Calculated properties

According to HSE, an As_Zr center in m-zirconia (charge 0, spin 1/2, about C1 symmetry, nucleus: Zr with 7 O at 2.04 to 2.27 Å, 3.68 Å from the atom with the most spin) (remark: this charge is never the stable one; the isotropic part lacks core polarization) has an axial ⁹¹Zr hyperfine coupling b (A∥ = a + 2b) of -1.72 MHz.

At the r2SCAN on HSE06 geometries level, F on O's site next to a vacancy of O in HfZrO4 (space group Pc) (polar orthorhombic phase, Hf and Zr in alternate (001) planes, charge 0, spin 1/2, on the O site with 2 Hf and 1 Zr at a mean 2.11 Å and the O site with 2 Hf and 2 Zr at a mean 2.19 Å, about C1 symmetry, nucleus: Zr with 6 O at 2.05 to 2.27 Å, 3.53 Å from the atom with the most spin) (remark: hardly checked against measurements for such a metal; the orbital term is left out, and may be large; the isotropic part lacks core polarization; in a test radical the isotropic part was over 25% off the all-electron value) shows an axial ⁹¹Zr hyperfine coupling b (A∥ = a + 2b) of -5.55 MHz.